DFT results

CdRh2O4 (Fd-3m) / HSEsol / calculated least direct gap: 2.72 eV / density: 7.77 g/cm³ / energy above competing phases: -95 meV/atom
tetragonal MgZn4Te5 (I-4) / DFT (r2SCAN) / net moment: 0.0 μB per atom